Calculated properties

Formula, Theory, Shortest distance across [Å], Interface dipole [eV]
hexagonal ZrTe(10-11)/monoclinic Nb2O5(100), r²SCAN+rVV10, 2.02, -1.74
hexagonal YGa2(10-11)/cubic CaSe(100), r²SCAN+rVV10, 2.65, 1.20